Ti2Ta3Nb3C4 (space group P3m1) (-1.5% uniaxial strain along [0001]) was studied in DFT-PBEsol (remark: doubtful), where its D(E) averaged from about 0.4 eV below to about 0.4 eV above E<sub>F</sub> equals 0.579 states/eV per atom.
Within DFT-PBEsol, Sn3GeSi8 (space group Cm) (-2% uniaxial strain along [010]) is found to have a cell volume per atom of 23.2 Å^3/atom.
Within PET-OMat-S (machine-learned potential), ZnSiPAs (space group R3m, No. 160) is found to have a ΔE<sub>f</sub> of -0.10 eV per atom.
GaInN2 (space group R-3m) was studied in DFT (LDA), where its ΔE<sub>f</sub> equals -0.13 eV per atom.
Within DFT-PBEsol, Cd2ZnS3 (space group C2) (+2% biaxial strain in the (001) plane) is found to have a cell volume per atom of 23.0 Å^3/atom.
Within DFT-PBEsol, Rh<sub>3</sub>PtNi<sub>2</sub>Al<sub>6</sub> (space group P4mm, No. 99) is found to have a computed energy band gap of 0.00 eV.
Within DFT-PBEsol, Ti2SiGe (space group Pmmm) (-1% biaxial strain in the (001) plane) is found to have a cell volume per atom of 14.8 Å^3/atom.
BiP<sub>6</sub> (space group C2/m, No. 12) (+0.5% uniaxial strain along [001]) was studied in DFT-PBEsol, where its computed energy band gap equals 0.00 eV.
cubic HfO<sub>2</sub> was studied in DFT (LDA), where its m<sub>h</sub>* (harmonic average over directions) equals 0.715 m_e.
wurtzite InN (space group P63mc) (-0.5% biaxial strain in the (11-20) plane) was studied in SevenNet-l3i5+D3(BJ) (machine-learned potential), where its frequency of the lowest Γ-point optical mode (negative values denote imaginary frequencies) equals 84.55 1/cm.
Cu<sub>3</sub>TaTe<sub>3</sub>Se (space group R3m, No. 160) (-1.2% biaxial strain in the (10-10) plane) was studied in PET-OMat-S+D3(BJ) (machine-learned potential), where its cell volume per atom equals 23.4 Å^3/atom.
K<sub>2</sub>OsCl<sub>3</sub>Br<sub>3</sub> (space group Fmm2, No. 42) was studied in DFT-PBE (remark: doubtful: it includes the strain energy of another functional's geometry), where its ΔE<sub>f</sub> equals -1.08 eV per atom.
NaBi<sub>2</sub>NbO<sub>6</sub> (space group P4mm, No. 99) was studied in DFT-PBE, where its a-axis length equals 3.965 Å, its length of lattice vector c equals 9.583 Å, its ρ equals 6.943 g/cm^3 and its mean nearest-neighbour (NN) spacing equals 2.162 Å.
Within DFT-PBEsol, Pb<sub>2</sub>ZrNbO<sub>6</sub> (space group Pmm2, No. 25) is found to have a cell volume per atom of 13.9 Å^3/atom.
delta-AuSn (space group P63/mmc) (+2% uniaxial strain along [1-100], other dimensions held) was studied in DFT-PBE, where its mean nearest-neighbour (NN) spacing equals 2.883 Å, its shortest Sn–neighbor distance in the first coordination shell equals 2.936 Å and its maximum first-shell Sn–neighbour separation r<sub>max</sub> equals 2.941 Å.
Within PBE+D3(BJ), a sheet of Sr2CuO2I2 (-1% biaxial strain in its plane) is found to have a strain energy per atom of 2.040 meV atom⁻¹ and a mean normal membrane stress (tension positive) of -1.444 N/m.